DFT results

## orthorhombic AlLuSi (Cmcm), monocrystalline with (100) top facet, current flow in the plane of that facet and normal to [001], zero surface specularity
r²SCAN + a Boltzmann size-effect model results
remark: not checked against measurements; its bulk resistivity comes from a calculation that missed its lab check
line resistivity at 295 K (5 nm CD, aspect ratio 1): 98.5 μΩ·cm
line resistivity at 295 K (10 nm CD, aspect ratio 1): 61.4 μΩ·cm
line resistivity at 295 K (20 nm CD, aspect ratio 1): 42.8 μΩ·cm

## cubic O<sub>3</sub>Y<sub>2</sub>, pair made of a Ca substitutional on Y and a Hf substitutional on Y, charge +1, spin 1/2, on the Y site with 6 O at a mean 2.28 Å and the Y site with 6 O at a mean 2.28 Å, about C1 symmetry, nucleus: O with 4 Y at 2.26 to 2.35 Å, 2.83 Å from the atom with the most spin
PBEsol on HSE06 geometries results
¹⁷O hyperfine coupling (A<sub>xx</sub> + A<sub>yy</sub> + A<sub>zz</sub>)/3: -5.00 MHz
anisotropic part b of the ¹⁷O hyperfine interaction (A∥ = a<sub>iso</sub> + 2b): -15.0 MHz
oxygen-17 quadrupole coupling constant (QCC): -1.79 MHz
Voronoi spin population of the atom: 0.100 electrons

## near-surface F diffusion into the Si-terminated PtSi(011) slab, b<a<c, 1.3 F/nm², from the preferred site on the surface down to the preferred site no deeper than 2.37 Å
rev-vdW-DF2 + harmonic transition-state theory results
remark: not checked against measurements; the saddle leads to a state with a displaced host atom
common logarithm of the first-order rate constant (s⁻¹) at 200 °C: -33.6
common logarithm of the first-order rate constant (s⁻¹) at 300 °C: -25.6
common logarithm of the first-order rate constant (s⁻¹) at 400 °C: -19.9

## SiO<sub>2</sub> on Si<sub>0.5</sub>Ge<sub>0.5</sub>(001) pseudomorphic to Si, Si dangling bond (backed by two Si and one Ge, a centre of the Pb family) near the interface, 0.9 Å into the Si0.5Ge0.5 from interface 1, total charge 0, reaction: Si-H + H′2 → Si-H′ + HH′
HSE06 results
remark: one path at one site in one model; this method missed its lab check
E<sub>a</sub> (forward): 2.50 eV